Simulation summary

formula  case  functional  remark  distance from F to the nearest host atom [Å]  coordination number of F
additional F atom in a-Ta50N32O18  model-averaged, top saddle of the lowest-energy percolating diffusion path  r2SCAN  a learned potential made the glass  2.04  4